Computed values

Tl2MgSiS4 (space group I-42m) was studied in DFT (r2SCAN), where its basal-plane hole effective mass equals 0.62 m_0 and its effective mass of holes in the c direction equals 1.9 m_0.